Si2CN4 [Aea2], Bi on C's site / HSE06 (remark: this charge state isn't settled) / shortest Bi–N bond length, q = +1 2.09 angstrom / magnitude of the Bi displacement from its lattice site for defect charge +1 1.58 angstrom / shortest Bi–N bond length, q = 0 2.04 angstrom / magnitude of the Bi displacement from its lattice site for defect charge 0 1.17 angstrom / shortest Bi–N bond length, q = -1 1.99 angstrom / magnitude of the Bi displacement from its lattice site for defect charge -1 1.04 angstrom